Computed values

## LuCr4Mn3O12 [Im-3]
r2SCAN results
net magnetic moment μ: 1.20 μB/atom

## Hf2N2O [C2/c], (001)-plane biaxial strain: -1%
r2SCAN results
cell volume per atom: 12.2 A^3/atom